First-principles data

[RPBE on rescaled r2SCAN geometries] AuAl2 (Fm-3m), free-standing 0.64 nm thick (110) film, 3 atomic layers (remark: this method missed its lab check on elements' work functions): work function = 4.43 eV